Computed values

[hybrid DFT (HSE06)] chalcopyrite silver indium selenide [I-42d, No. 122], Nb_In, 1/8 substitution (remark: doubtful: it includes the strain energy of another functional's geometry): substitutional energy = 0.81 eV
[DFT (PBEsol)] MnHfAs2 [P-3m1]: lattice parameter a = 3.677 Å, unit cell dimension c = 11.94 Å